DFT results

formula  system  method  remark  result
gaseous ScCl3(PH3)  name: trichloro(phosphine)scandium  ωB97M-V//ωB97X-D3(BJ)  -  E(cation, optimized) − E(cation, neutral geometry) -1.09 eV; ΔE_relax (anion, neutral geometry → anion geometry) -0.67 eV
gaseous NbOBr2  name: dibromooxoniobium  ωB97M-V//ωB97X-D3(BJ)  -  E(cation, optimized) − E(cation, neutral geometry) -0.38 eV; ΔE_relax (anion, neutral geometry → anion geometry) -0.28 eV
gaseous Zn(OtBu)2  name: bis(tert-butoxo)zinc  ωB97M-V//ωB97X-D3(BJ)  -  E(cation, optimized) − E(cation, neutral geometry) -0.37 eV
gaseous Sn(nBu)Cl2  name: butyldichlorotin  ωB97M-V//ωB97X-D3(BJ)  -  E(cation, optimized) − E(cation, neutral geometry) -1.15 eV; ΔE_relax (anion, neutral geometry → anion geometry) -0.69 eV
gaseous BH3(NCMe)  name: (acetonitrile)trihydridoboron  ωB97M-V//ωB97X-D3(BJ)  -  E(cation, optimized) − E(cation, neutral geometry) -1.39 eV
gaseous LaHEt2  name: diethylhydridolanthanum  ωB97M-V//ωB97X-D3(BJ)  -  change in cation energy upon geometry optimization from the neutral structure (cation rearranges) -0.97 eV; ΔE_relax (anion, neutral geometry → anion geometry) -0.21 eV
gaseous Pb(OH)4  name: tetrahydroxolead  ωB97M-V//ωB97X-D3(BJ)  -  E(cation, optimized) − E(cation, neutral geometry) -1.01 eV; ΔE_relax (anion, neutral geometry → anion geometry) -0.79 eV
gaseous NbS2  name: niobium disulfide  ωB97M-V//ωB97X-D3(BJ)  -  E(cation, optimized) − E(cation, neutral geometry) -0.05 eV; ΔE_relax (anion, neutral geometry → anion geometry) -0.24 eV
gaseous GeMe3(OMe)  name: methoxytrimethylgermane  ωB97M-V//ωB97X-D3(BJ)  -  E(cation, optimized) − E(cation, neutral geometry) -0.46 eV
gaseous HfCp2Me2  name: bis(cyclopentadienyl)dimethylhafnium  ωB97M-V//ωB97X-D3(BJ)  an electronic state is unsure  E(cation, optimized) − E(cation, neutral geometry) -0.74 eV
gaseous HfMeCl2  name: dichloro(methyl)hafnium  ωB97M-V//ωB97X-D3(BJ)  -  E(cation, optimized) − E(cation, neutral geometry) -0.38 eV; ΔE_relax (anion, neutral geometry → anion geometry) -0.03 eV
gaseous Mo(C2H4)(CO)  name: carbonyl(ethylene)molybdenum  ωB97M-V//ωB97X-D3(BJ)  a ground state's spin is unsure  E(cation, optimized) − E(cation, neutral geometry) -0.59 eV; ΔE_relax (anion, neutral geometry → anion geometry) -0.11 eV
gaseous Al(OH)2  name: dihydroxoaluminium  ωB97M-V//ωB97X-D3(BJ)  a structure keeps a stray imaginary mode  E(cation, optimized) − E(cation, neutral geometry) -0.90 eV
gaseous Ir(EtCp)(cod)  name: (1,5-cyclooctadiene)(ethylcyclopentadienyl)iridium  ωB97M-V//ωB97X-D3(BJ)  -  E(cation, optimized) − E(cation, neutral geometry) -0.54 eV
gaseous Sc(SiMe3)Cl2  name: dichloro(trimethylsilyl)scandium  ωB97M-V//ωB97X-D3(BJ)  -  change in cation energy upon geometry optimization from the neutral structure (cation rearranges) -0.96 eV; ΔE_relax (anion, neutral geometry → anion geometry) -0.33 eV
gaseous InMe(OMe)2  name: dimethoxo(methyl)indium  ωB97M-V//ωB97X-D3(BJ)  -  E(cation, optimized) − E(cation, neutral geometry) -0.85 eV
gaseous CoCp(CO)  name: carbonyl(cyclopentadienyl)cobalt  ωB97M-V//ωB97X-D3(BJ)  a ground state's spin is unsure  E(cation, optimized) − E(cation, neutral geometry) -0.28 eV
gaseous PtO(OH)2  name: dihydroxooxoplatinum  ωB97M-V//ωB97X-D3(BJ)  -  E(cation, optimized) − E(cation, neutral geometry) -0.17 eV; ΔE_relax (anion, neutral geometry → anion geometry) -1.30 eV
gaseous MoF3(NH2)  name: amidotrifluoromolybdenum  ωB97M-V//ωB97X-D3(BJ)  -  E(cation, optimized) − E(cation, neutral geometry) -0.63 eV; ΔE_relax (anion, neutral geometry → anion geometry) -0.95 eV
gaseous SbOCl3  name: trichlorooxoantimony  ωB97M-V//ωB97X-D3(BJ)  -  E(cation, optimized) − E(cation, neutral geometry) -0.64 eV; ΔE_relax (anion, neutral geometry → anion geometry) -1.18 eV
gaseous ZnFBr  name: bromofluorozinc  ωB97M-V//ωB97X-D3(BJ)  -  E(cation, optimized) − E(cation, neutral geometry) -0.11 eV; ΔE_relax (anion, neutral geometry → anion geometry) -0.78 eV
gaseous InMe2(SiMe3)  name: dimethyl(trimethylsilyl)indium  ωB97M-V//ωB97X-D3(BJ)  -  E(cation, optimized) − E(cation, neutral geometry) -0.85 eV
gaseous MnCl(CO)3  name: tricarbonylchloromanganese  ωB97M-V//ωB97X-D3(BJ)  -  E(cation, optimized) − E(cation, neutral geometry) -2.34 eV; ΔE_relax (anion, neutral geometry → anion geometry) -0.27 eV
gaseous GeH3I  name: iodogermane  ωB97M-V//ωB97X-D3(BJ)  -  E(cation, optimized) − E(cation, neutral geometry) -0.24 eV
gaseous SnMe3(OH)  name: hydroxotrimethyltin  ωB97M-V//ωB97X-D3(BJ)  -  E(cation, optimized) − E(cation, neutral geometry) -0.78 eV
gaseous CF3SF5  name: trifluoromethylsulfur pentafluoride  ωB97M-V//ωB97X-D3(BJ)  -  cation relaxation energy, E(relaxed) − E(at neutral geometry), for a cation in loosely bound fragments -3.34 eV
gaseous InBr3(thf)  name: tribromo(tetrahydrofuran)indium  ωB97M-V//ωB97X-D3(BJ)  -  E(cation, optimized) − E(cation, neutral geometry) -0.94 eV; ΔE_relax (anion, neutral geometry → anion geometry) -1.27 eV
gaseous GaMe3(CO)  name: carbonyltrimethylgallium  ωB97M-V//ωB97X-D3(BJ)  -  E(cation, optimized) − E(cation, neutral geometry) -0.99 eV
gaseous MnOF2  name: difluorooxomanganese  ωB97M-V//ωB97X-D3(BJ)  spin-contaminated  E(cation, optimized) − E(cation, neutral geometry) -0.20 eV
gaseous SiOCl2  name: dichlorooxosilicon  ωB97M-V//ωB97X-D3(BJ)  -  E(cation, optimized) − E(cation, neutral geometry) -0.57 eV; ΔE_relax (anion, neutral geometry → anion geometry) -1.41 eV
gaseous TiMeF3  name: trifluoro(methyl)titanium  ωB97M-V//ωB97X-D3(BJ)  -  E(cation, optimized) − E(cation, neutral geometry) -0.91 eV; ΔE_relax (anion, neutral geometry → anion geometry) -0.75 eV
gaseous GeMeF  name: fluoro(methyl)germanium  ωB97M-V//ωB97X-D3(BJ)  -  E(cation, optimized) − E(cation, neutral geometry) -0.27 eV; ΔE_relax (anion, neutral geometry → anion geometry) -0.12 eV